DFT results

| compound | space group | theory | result |
|---|---|---|---|
| KBiTe2 | R-3m | a calculation of effective masses (r2SCAN on HSE06's structure, without spin-orbit coupling) | electron effective mass in the lightest direction 0.13 m_e; m*e along the heaviest axis 1.65 m_e; conduction-band density of states effective mass 0.28 m_e; splitting between the lowest and next conduction bands at the conduction band minimum 0.83 eV; closest approach in energy of the next band to the lowest conduction band in the vicinity of the CBM 0.75 eV; abs(Ec↑ − Ec↓) 0.00 eV |
| vanadium(V) oxide | C2/m | r2SCAN+rVV10 | electron effective mass in the lightest direction 1.68 m_e; m*e along the heaviest axis 32.71 m_e; conduction-band density of states effective mass 5.45 m_e; splitting between the lowest and next conduction bands at the conduction band minimum 0.20 eV; closest approach in energy of the next band to the lowest conduction band in the vicinity of the CBM 0.01 eV; hole effective mass in the lightest direction 2.75 m_e |
| KCrBr3 | Pnma | a calculation of effective masses (r2SCAN on HSE06's structure, without spin-orbit coupling) | electron effective mass in the lightest direction 0.52 m_e; m*e along the heaviest axis 4.78 m_e; conduction-band density of states effective mass 1.52 m_e; splitting between the lowest and next conduction bands at the conduction band minimum 0.61 eV; closest approach in energy of the next band to the lowest conduction band in the vicinity of the CBM 0.16 eV; abs(Ec↑ − Ec↓) 2.22 eV |
| UO2(OH)2·H2O | Pnc2 | r2SCAN+rVV10 | electron effective mass in the lightest direction 31.87 m_e; conduction-band density of states effective mass 35.27 m_e; splitting between the lowest and next conduction bands at the conduction band minimum 0.00 eV; closest approach in energy of the next band to the lowest conduction band in the vicinity of the CBM 0.00 eV; hole effective mass in the lightest direction 3.95 m_e; largest principal effective mass of holes 9.09 m_e |
| ordered Hg0.5Cd0.5Se | C2/c | r2SCAN+rVV10 | electron effective mass in the lightest direction 0.22 m_e; m*e along the heaviest axis 0.43 m_e; conduction-band density of states effective mass 0.35 m_e; splitting between the lowest and next conduction bands at the conduction band minimum 1.79 eV; closest approach in energy of the next band to the lowest conduction band in the vicinity of the CBM 1.41 eV; abs(Ec↑ − Ec↓) 0.00 eV |
| BeGa2S4 | I-4 | r2SCAN | electron effective mass in the lightest direction 0.40 m_e; m*e along the heaviest axis 1.13 m_e; conduction-band density of states effective mass 0.56 m_e; splitting between the lowest and next conduction bands at the conduction band minimum 0.13 eV; closest approach in energy of the next band to the lowest conduction band in the vicinity of the CBM 0.12 eV; hole effective mass in the lightest direction 0.77 m_e |